We ran GGA-PBE on Ti5SiN8 in No. 216 ((001)-plane biaxial strain: -2%) and found that its harmonic mean of the directional hole effective masses is 0.592 m_e, its E_strained − E_unstrained is 10.86 meV/atom and its half-trace of the in-plane stress tensor (compression negative) is -8.344 GPa.